We ran DFT (r2SCAN) on K2NiF4-type distrontium titanate (+2.4% shear strain between [110] and [001]) and found that its energy relative to the unstrained structure is 1.782 meV/atom and its σ_shear is 1.750 GPa. When Ag₃PS₄ (silver orthothiophosphate) [Pmn2₁, No. 31] (+1.5% biaxial strain in the (001) plane) is calculated with r²SCAN+D3(BJ)-ATM, the energy relative to the unstrained structure is 2.543 meV/atom and the mean in-plane stress σ_∥ (positive = tensile) is 1.323 GPa. We ran GFN1-xTB (tight binding) on GaN (gallium mononitride) [R3m, No. 160] (+1.6% biaxial strain in the (0001) plane, other dimensions held) and found that its energy relative to the unstrained structure is 4.756 meV/atom and its mean in-plane stress σ_∥ (positive = tensile) is 3.538 GPa. When double perovskite tricalcium tungstate (-1.2% biaxial strain in the (100) plane) is calculated with DFT (PBEsol), the energy relative to the unstrained structure is 2.782 meV/atom and the mean in-plane stress σ_∥ (positive = tensile) is -2.963 GPa. When HfSnS2Se2 [P-3m1] (-1% biaxial strain in the (0001) plane) is calculated with DFT (LDA), the energy relative to the unstrained structure is 2.163 meV/atom and the mean in-plane stress σ_∥ (positive = tensile) is -1.579 GPa. We ran PET-OMAD-S+D3(BJ) (machine-learned potential) on H2 Mg2 O3 [P3̄m1, No. 164] (-3% uniaxial strain along [11-20], other dimensions held) and found that its energy relative to the unstrained structure is 5.281 meV/atom and its uniaxial tensile stress (negative in compression) is -7.113 GPa. When Ca1 S3 Sn2 [I4/mmm, No. 139] (+1% uniaxial strain along [100]) is calculated with PET-OMAD-S (machine-learned potential), the energy relative to the unstrained structure is 0.433 meV/atom and the uniaxial tensile stress (negative in compression) is 0.587 GPa. We ran DFT (PBEsol) on C1 N1 [Pnnm, No. 58] (+0.5% biaxial strain in the (010) plane) and found that its energy relative to the unstrained structure is 0.894 meV/atom and its mean in-plane stress σ_∥ (positive = tensile) is 5.003 GPa. We ran PBEsol+D3(BJ)-ATM+SOC on BaSi₂ (barium silicide) [P4₃32, No. 212] (+1.2% biaxial strain in the (001) plane) and found that its energy relative to the unstrained structure is 2.101 meV/atom and its mean in-plane stress σ_∥ (positive = tensile) is 1.172 GPa. We ran EAM (force field) on Ag1 Co2 Ni3 [P4/mmm, No. 123] (+0.75% biaxial strain in the (001) plane) and found that its energy relative to the unstrained structure is 0.411 meV/atom and its mean in-plane stress σ_∥ (positive = tensile) is 0.738 GPa. When ordered Mg₀.₇₅Zn₀.₂₅O [P3m1, No. 156] (-0.75% biaxial strain in the (0001) plane) is calculated with DFT (PBEsol), the energy relative to the unstrained structure is 1.110 meV/atom and the mean in-plane stress σ_∥ (positive = tensile) is -1.815 GPa. When zinc-blende GaSb [F-43m] (+1% biaxial strain in the (001) plane) is calculated with DFT (r2SCAN), the energy relative to the unstrained structure is 1.623 meV/atom and the mean in-plane stress σ_∥ (positive = tensile) is 0.890 GPa.